Computed values

Crystal  Space group  Theory  Remark  Density of states within about 0.2 eV of the Fermi energy [states/eV per atom]
monoclinic W3GeSi5  #8  LDA  doubtful  0.093